Simulation summary

Calculations on CaZnGa₃ (space group I4̄m2) with r²SCAN+SOC yield a volume of 19.1 Å³ per atom.